Computed values

PBEsol on HSE06 geometries predicts that a platinum-for-aluminum substitution in w-AlN (charge +2, spin 1/2, about Cs symmetry, nucleus: Al with 4 N at 1.86 to 1.90 Å, 3.23 Å from the atom with the most spin, mean of 2 alike) has an aluminum-27 nuclear quadrupole coupling eQV_zz/h of 5.47 MHz and an integrated spin magnetization in the atom's Voronoi volume of 0.013 electrons.

HSE06 predicts that an iridium interstitial defect in alpha-Al2O3 (R-3c) (charge +2, spin 1/2, about Ci symmetry, nucleus: Al with 6 O at 1.81 to 2.09 Å, 2.87 Å from the atom with the most spin, mean of 2 alike) has an aluminum-27 nuclear quadrupole coupling eQV_zz/h of 2.88 MHz, a η of 0.60, an integrated spin magnetization in the atom's Voronoi volume of -0.001 electrons, a p contribution to the site's PAW-sphere spin magnetisation of -0.001 electrons and an integrated d spin density inside the atomic PAW sphere of -0.001 electrons.